## Ba3Al5 (P63/mmc)
PBE results
net spin moment: 0.00 μB per atom

## TiMnIrSi (F-43m, cubic)
r²SCAN results
net spin moment: 0.00 μB per atom